## diamond cubic silicon [Fd-3m], B_Si–Mn_i complex, S = 5/2 center, net charge +1, symmetry ~C3v
DD-PBE0 on HSE06 geometries results
net spin on all the B atoms: 0.08 electrons
net spin on all the Mn atoms: 3.77 electrons
net spin on all the Si atoms: 1.16 electrons

## boron nitride [F-43m], V_N center, charge state +2, total spin 1/2, approximate point group Td (-43m)
PBEsol on HSE06 geometries results
net spin on all the B atoms: 0.79 electrons
net spin on all the N atoms: 0.21 electrons